supported Ti_3 cluster on bare MgO(100), lowest-energy isomer identified, without surface reaction
functional: rev-vdW-DF2
remark: the same calculation in r2SCAN+rVV10 missed its lab check
energy per atom to break the cluster up completely into isolated adatoms on the surface: 1.18 eV
ΔE for detaching one adatom to infinite separation on the surface: 1.78 eV
E_f/atom, referenced to the bulk metal: 2.42 eV
cohesive energy per atom of the adsorbed cluster, including its bonding to the surface, vs. free atoms (positive = bound): 2.96 eV

Sc-doped polar orthorhombic HfO2 (Pca2₁) with Sc on 12.5% of cation sites and charge-compensating vacancies on 3.12% of O sites, (001) growth plane, -2% biaxial strain, disorder represented by a single quasi-random Hf28Sc4O62 supercell
functional: r²SCAN
remark: not checked against measurements
unit-cell edge length a: 5.116 Å
b lattice parameter: 4.940 Å
c lattice parameter: 5.135 Å